First-principles data

crystal	functional	result
Mo Σ11(113) GB + S (interstitial, site 2)	r²SCAN	excess volume per unit area 0.558 Å; specific resistance 1.028 fΩ m²
substitutional boron impurity at the Si0.5Ge0.5/amorphous Ti0.50(Si,Ge)0.50 junction (sample 13, atomic plane 1, germanium site 3, adjacent to 3 titanium, 1 germanium and 1 silicon atoms)	r²SCAN	ΔV on dopant incorporation -6.20 Å³; post-dopant-removal residual energy 0.00064 eV; abs(ΔV) remaining after removal of the dopant 0.14 Å³